| formula | space group | method | net spin moment [Bohr magnetons per atom] | measured |
|---|---|---|---|---|
| Eu2 O4 Si1 | C2/m, No. 12 | r2SCAN | 2.00 | Eu2 O4 Si1 (orthorhombic, Pnma): saturation moment per atom 1.86 μB (single crystal, 0 K) |